Compound, Symmetry, Theory, Result
SrNi2In, Pmma, r2SCAN, average QTAIM charge of Sr 1.28 e; average QTAIM charge of Ni -0.41 e; average QTAIM charge of In -0.46 e
Sn3Sb2As, I4/mmm, r2SCAN+rVV10, average QTAIM charge of Sn 0.49 e; average QTAIM charge of Sb -0.36 e; average QTAIM charge of As -0.76 e
K2TeBr4, I4/mmm, r2SCAN+rVV10, average QTAIM charge of K 0.86 e; average QTAIM charge of Te 0.67 e; average QTAIM charge of Br -0.59 e
SrMg2InSi, I4mm, r2SCAN, average QTAIM charge of Sr 1.37 e; average QTAIM charge of Mg 1.43 e; average QTAIM charge of In -1.92 e; average QTAIM charge of Si -2.31 e
Cs2Li2P2Se6, C2/m, r2SCAN+rVV10, average QTAIM charge of Cs 0.80 e; average QTAIM charge of Li 0.88 e; average QTAIM charge of P 0.41 e; average QTAIM charge of Se -0.70 e
NiPd8Al2, Immm, r2SCAN, average QTAIM charge of Ni 0.37 e; average QTAIM charge of Pd -0.53 e; average QTAIM charge of Al 1.94 e
C2H12F6N6Zr, P-1, r2SCAN+rVV10, average QTAIM charge of Zr 2.87 e; average QTAIM charge of C 1.84 e; average QTAIM charge of N -1.31 e; average QTAIM charge of H 0.50 e; average QTAIM charge of F -0.77 e
CaAgVO4, Pnma, r2SCAN, average QTAIM charge of Ag 0.68 e; average QTAIM charge of Ca 1.64 e; average QTAIM charge of V 2.25 e; average QTAIM charge of O -1.14 e
Y4Rh2Ga, R-3m, r2SCAN, average QTAIM charge of Y 1.51 e; average QTAIM charge of Rh -2.37 e; average QTAIM charge of Ga -1.28 e
SmPdHg, P-62m, r2SCAN, average QTAIM charge of Sm 1.57 e; average QTAIM charge of Pd -0.94 e; average QTAIM charge of Hg -0.64 e
LaMg2MnH8, P-3m1, r2SCAN, average QTAIM charge of La 1.87 e; average QTAIM charge of Mg 1.66 e; average QTAIM charge of Mn 0.15 e; average QTAIM charge of H -0.67 e
YCo4Au3O12, Im-3, r2SCAN+U, average QTAIM charge of Y 2.28 e; average QTAIM charge of Co 1.54 e; average QTAIM charge of Au 1.26 e; average QTAIM charge of O -1.02 e
Ce2PtP2O, C2/m, r2SCAN, average QTAIM charge of Ce 1.86 e; average QTAIM charge of Pt -0.78 e; average QTAIM charge of P -0.81 e; average QTAIM charge of O -1.31 e
YMgPt4Ga2, R-3m, r2SCAN, average QTAIM charge of Y 1.87 e; average QTAIM charge of Mg 1.63 e; average QTAIM charge of Pt -1.22 e; average QTAIM charge of Ga 0.70 e
CaVSb2O8, Cmmm, r2SCAN+U, average QTAIM charge of Ca 1.60 e; average QTAIM charge of V 2.27 e; average QTAIM charge of Sb 3.06 e; average QTAIM charge of O -1.25 e
Mg3MnAu6, P21/m, r2SCAN, average QTAIM charge of Mg 1.63 e; average QTAIM charge of Mn 0.94 e; average QTAIM charge of Au -0.97 e
BiGaO3, Pnma, r2SCAN, average QTAIM charge of Bi 1.97 e; average QTAIM charge of Ga 2.00 e; average QTAIM charge of O -1.32 e
Rb2Zn3BeF12, R-3m, r2SCAN, average QTAIM charge of Rb 0.94 e; average QTAIM charge of Zn 1.68 e; average QTAIM charge of Be 1.81 e; average QTAIM charge of F -0.73 e
Cs2MgZnCl6, R-3m, r2SCAN+rVV10, average QTAIM charge of Cs 0.87 e; average QTAIM charge of Mg 1.74 e; average QTAIM charge of Zn 1.24 e; average QTAIM charge of Cl -0.79 e
tin(II) tungstate, P213, r2SCAN, average QTAIM charge of Sn 1.57 e; average QTAIM charge of W 2.95 e; average QTAIM charge of O -1.13 e
Y3Rh8Pt, R-3m, r2SCAN, average QTAIM charge of Y 1.76 e; average QTAIM charge of Rh -0.52 e; average QTAIM charge of Pt -1.11 e
MnPdAsO6, C2/c, r2SCAN+U, average QTAIM charge of Mn 1.92 e; average QTAIM charge of Pd 1.55 e; average QTAIM charge of As 2.86 e; average QTAIM charge of O -1.06 e
TiNi6Ge, P4/mmm, r2SCAN, average QTAIM charge of Ti 1.44 e; average QTAIM charge of Ni -0.27 e; average QTAIM charge of Ge 0.20 e
Ti4Ta2C3P3, C2/c, r2SCAN, average QTAIM charge of Ti 1.62 e; average QTAIM charge of Ta 1.75 e; average QTAIM charge of C -1.98 e; average QTAIM charge of P -1.35 e
CuS2O5, C2/c, r2SCAN+rVV10, average QTAIM charge of Cu 1.24 e; average QTAIM charge of S 2.57 e; average QTAIM charge of O -1.28 e
MgHfO3, R3c, r2SCAN, average QTAIM charge of Mg 1.76 e; average QTAIM charge of Hf 2.71 e; average QTAIM charge of O -1.49 e
LaMgZn10, Pmmm, r2SCAN, average QTAIM charge of La 1.39 e; average QTAIM charge of Mg 1.54 e; average QTAIM charge of Zn -0.29 e
Cu2Ag5, I4/mmm, r2SCAN, average QTAIM charge of Cu 0.12 e; average QTAIM charge of Ag -0.05 e
ScTi2Sb, Cmcm, r2SCAN, average QTAIM charge of Sc 1.43 e; average QTAIM charge of Ti 0.31 e; average QTAIM charge of Sb -2.06 e
ZrIn5, Cm, r2SCAN, average QTAIM charge of Zr 1.00 e; average QTAIM charge of In -0.20 e
Ca3Pd7Sb4, C2/m, r2SCAN, average QTAIM charge of Ca 1.43 e; average QTAIM charge of Pd -0.57 e; average QTAIM charge of Sb -0.07 e
NbPd2Ge3, Pmc21, r2SCAN, average QTAIM charge of Nb 1.04 e; average QTAIM charge of Pd -0.43 e; average QTAIM charge of Ge -0.06 e